When Cl substitution for W at the (114)[1$\bar{1}$0] symmetric tilt GB in C11b-type WSi$_2$ (solute at the W site with the most free volume, 1 atom per 0.82 nm²) is calculated with r2SCAN (remark: not checked against measurements; the solute relaxes over 1 Å off that site), the segregation energy from a substitutional site in bulk WSi2 (negative if bound) is -1.88 eV.